Computed values

crystal & space group & system & method & result \\
\hline
cesium rhenium fluoride Cs$_2$ReF$_6$ & Fm$\bar{3}$m & - & r2SCAN shifted to the HSE06 gap & refractive index at long wavelengths 1.51; electronic permittivity 2.28; refractive index at 589 nm 1.52; Abbe number 75; onset of direct absorption at 1 per μm 4.22 eV; theoretical onset above band gap 0.07 eV \\
LaPdPt2Si2 & P-3m1 & - & r²SCAN & resistivity times mean free path along worst axis 91.2 ×10⁻¹⁶ Ω m² \\
AgCu2AsTe4 & I-42m & - & r2SCAN+rVV10 & field gradient Vzz (Ag) 2.26 ×10²¹ V/m²; field gradient's asymmetry (Ag) 0.00; field gradient Vzz (Cu) -0.83 ×10²¹ V/m²; field gradient's asymmetry (Cu) 0.00; quadrupole coupling size (Cu) 4.39 MHz; highest NQR line (Cu) 2.20 MHz \\
KPu4S8 & C2/m & - & r2SCAN+rVV10 & magnetisation 0.47 T; spin polarisation at Fermi level 100 % \\
Sc$_4$Pt$_2$CuAu intermetallic & R$\bar{3}$m & - & r²SCAN & bulk modulus 126 GPa \\
Sc3TiCu2 & P4mm & - & r²SCAN & volume 18.7 Å³ per atom \\
Tl3Mn2CrSe6 & C2/m & - & r²SCAN & site moments (Mn) 4.07 μB; site moments (Cr) 3.03 μB \\
C$_{12}$H$_7$FO$_3$ & P$\bar{1}$ & - & r2SCAN+rVV10 & formation energy -0.31 eV per atom \\
yttrium silver bismuth sulfide YAgBi$_2$S$_5$ & Cmc2$_1$ & - & r2SCAN+rVV10 shifted to the HSE06 gap & refractive index at long wavelengths 2.91; electronic permittivity 8.47; refractive index at 589 nm 3.29; birefringence at long wavelengths 0.145; birefringence at 589 nm 0.152; onset of direct absorption at 1 per μm 2.01 eV \\
gold tin antimonide Au$_4$SnSb & C2/m & Sn-119 Mossbauer data & r²SCAN & isomer shift against CaSnO3 or SnO2 (Sn) 2.54 mm/s; quadrupole splitting (Sn) -0.74 mm/s; field gradient Vzz (Sn) 8.88 ×10²¹ V/m²; field gradient's asymmetry (Sn) 0.21 \\
dysprosium nickel germanide DyNiGe$_3$ & Cmmm & - & r²SCAN & resistivity times mean free path along worst axis 52.0 ×10⁻¹⁶ Ω m² \\
SrMg6Au4 & P-6m2 & - & r²SCAN & nearest neighbours (Mg–Au) 2.74 Å; nearest neighbours (Sr–Au) 3.46 Å \\
NH4F·NH3 & Pca21, orthorhombic & - & r2SCAN+rVV10 & mean Bader basin volume (N) 19.3 Å³; mean Bader basin volume (H) 2.9 Å³; mean Bader basin volume (F) 16.5 Å³ \\
Fe$_4$OF$_7$ & Cm & - & r2SCAN+U & effective density of valence states at 300 K 1.5e+21 per cm³; distance to the next valence band of its spin 0.03 eV; distance to the valence top of the other spin 0.41 eV \\
Mg$_8$Ag$_2$Ga intermetallic & Immm & - & r²SCAN & mean Bader basin volume (Mg) 8.3 Å³; mean Bader basin volume (Ag) 53.3 Å³; mean Bader basin volume (Ga) 49.3 Å³ \\
silver bismuth sulfide Ag$_5$BiS$_4$ & Pmmn & - & HSE06 & theoretical least direct gap 1.05 eV; theoretical band gap with spin-orbit coupling 0.75 eV; theoretical least direct gap with spin-orbit coupling 1.02 eV \\
scandium platinum silicide Sc$_2$Pt$_3$Si$_5$ & Cmc2$_1$ & - & r²SCAN & mean Bader charge (Sc) 1.60 e; mean Bader charge (Pt) -2.03 e; mean Bader charge (Si) 0.58 e \\
Zr$_2$Au$_3$ intermetallic & P4/nmm & - & r²SCAN & net spin moment (with spin-orbit coupling) 0.12 μB per formula unit \\
magnesium palladium arsenide MgPd$_{14}$As & Amm2 & - & r²SCAN & volume 15.0 Å³ per atom \\
TiZnAl$_2$ intermetallic & P4/mmm & - & r²SCAN & field gradient Vzz (Ti) -0.08 ×10²¹ V/m²; field gradient's asymmetry (Ti) 0.00; quadrupole coupling size (Ti) 0.496 MHz; highest NQR line (Ti) 0.106 MHz; field gradient Vzz (Zn) 4.13 ×10²¹ V/m²; field gradient's asymmetry (Zn) 0.00 \\
Tl$_3$TaSe$_3$S & R3m & - & r2SCAN shifted to the HSE06 gap with spin–orbit coupling & refractive index at long wavelengths 2.78; electronic permittivity 7.70; refractive index at 589 nm 3.14; birefringence at long wavelengths 0.021; birefringence at 589 nm 0.037; onset of direct absorption at 1 per μm 2.48 eV \\
triclinic KGdMo$_2$O$_8$ & - & - & r²SCAN & shear modulus 27.8 GPa; Young's modulus 70.6 GPa; Poisson ratio 0.27; density 4.95 g/cm³; hydrostatic bulk modulus 50.5 GPa; universal anisotropy index 0.47 \\
copper manganese sulfide CuMn$_4$S$_8$ & F$\bar{4}$3m & - & r²SCAN & magnetisation 0.65 T; spin polarisation at Fermi level 91 % \\
SrSbAs & P21/m & - & r2SCAN+rVV10 & states at the Fermi level 0.27 per eV per atom \\
TaW$_4$Mo$_3$ intermetallic & Pmmm & - & r²SCAN & interband ε2 (3 eV) 24; interband ε2 (5 eV) 23 \\
FePd6Pt2 & P42/mnm & - & r²SCAN & mean Bader charge (Fe) 0.97 e; mean Bader charge (Pd) -0.04 e; mean Bader charge (Pt) -0.38 e \\
CeHBr2 & R3m & - & r2SCAN+rVV10 & gap slope with pressure -9.3 meV/GPa; theoretical gap slope with log volume 0.21 eV; theoretical least direct gap slope with log volume 0.21 eV; log moment slope with log volume 0.03; hydrostatic bulk modulus 22.0 GPa \\
Y3PtCu3 & Imm2 & - & r²SCAN & reflectance (450 nm) 45 %; reflectance (550 nm) 51 %; reflectance (633 nm) 65 %; reflectance (650 nm) 66 % \\
TlPbSeI & R3m & - & r2SCAN+rVV10 & energy above hull 54 meV/atom; cohesive energy 3.05 eV/atom; density 7.38 g/cm³; formation energy with spin-orbit coupling -0.551 eV/atom \\
MoPt$_3$ intermetallic & P4/mmm & - & r²SCAN & resistivity times mean free path along worst axis 12.0 ×10⁻¹⁶ Ω m² \\
C$_6$H$_6$CdN$_8$O$_4$ & C2/c & - & r2SCAN+rVV10 & electrons per atom (filled shells, Cd 4d) 10; band centre from the valence band top (filled shells, Cd 4d) -5.72 eV; electrons per atom (filled shells, C 2p) 2.4; band centre from the valence band top (filled shells, C 2p) -5.56 eV; electrons per atom (filled shells, O 2p) 4.8; band centre from the valence band top (filled shells, O 2p) -2.60 eV \\
CsCdAsBr$_6$ & P312 & - & r2SCAN+rVV10 & mean Bader basin volume (Cs) 39.5 Å³; mean Bader basin volume (Cd) 16.9 Å³; mean Bader basin volume (As) 15.9 Å³; mean Bader basin volume (Br) 38.4 Å³ \\